{"formula": "wurtzite GaN", "sg": "P63mc", "case": "Mg on Ga's site, charge -1, C3v symmetry", "xc": "r²SCAN", "⟨d(Mg–N)⟩ over 4 N neighbors of the defect Mg [Å]": 2.031, "total magnetic moment (spin contribution) [μ_B]": 0}